First-principles data

Compound, Symmetry, Case, Functional, Remark, Result
rhombohedral RbK2LuBr6, "R3, No. 146", -, r2SCAN, -, electron effective mass 0.39 m₀
rhombohedral ordered Ge0.2Sn0.8S, "R-3m, No. 166", -, r2SCAN, -, volume per atom 23.5 Å³/atom
tetragonal TiSiC2, "P-4m2, No. 115", external pressure of 4.5 GPa, BEEF-vdW, -, volume per atom 11.6 Å³/atom
rhombohedral ordered In0.5Al0.5Sb, "R3m, No. 160", -, MS1, -, volume per atom 32.4 Å³/atom
orthorhombic FrK4Br5, "Immm, No. 71", "ε_[010] = +2.4%, uniaxial", r2SCAN, -, longest Fr–neighbour distance in the first coordination sphere 3.629 Å; mean transverse strain ε_trans -0.260 %
matlockite-type BaFCl, -, applied [001]–[110] shear of +1.2%, PBEsol, -, static relative permittivity 9.0
tetragonal Zr2TiNi, "P4/mmm, No. 123", -, LDA, -, volume per atom 17.0 Å³/atom
tetragonal TiNb3V2Bi2, "I4mm, No. 107", -, PBEsol, -, longitudinal acoustic velocity (polycrystalline average) 4.543 km/s; shear sound speed (polycrystalline) 2.095 km/s; θD^el 268.5 K
trigonal Cu4SSeTe2, "P3m1, No. 156", +3% biaxial (10-10) strain at constant perpendicular cell length, HSE06, -, D(E) averaged from about 0.2 eV below to about 0.2 eV above EF 0.560 states/eV per atom; ΔE vs. the undeformed cell 13.88 meV atom⁻¹; ⟨σ∥⟩ (tension positive) 2.641 GPa
trigonal Hf3SnSe5Te3, "P3m1, No. 156", -, MN15-L, -, D(E) averaged from about 0.4 eV below to about 0.4 eV above EF 0.200 states/eV per atom
V2CP MAX phase, -, -, r2SCAN-L, -, formation energy per atom -0.76 eV/atom
orthorhombic MgCd4S2Se3, "Imm2, No. 44", -, PET-OMat-S (machine-learned potential), -, lowest optical phonon frequency at Γ (imaginary shown as negative) 36.47 cm^-1
NaRhSe2, R3m, -, PET-MAD-S 1.6+D3(BJ) (machine-learned potential), -, lowest optical phonon frequency at Γ (imaginary shown as negative) 95.39 cm^-1
orthorhombic ordered Rb0.6Na0.4I, "Immm, No. 71", -, r2SCAN, -, formation energy per atom -1.72 eV/atom
tetragonal LaLu2Cu, "P4mm, No. 99", -, r2SCAN, without LO-TO splitting, top zone-centre optical mode 131 cm^-1
CsSbTe2, R3m, -, r2SCAN, -, formation energy per atom -0.61 eV/atom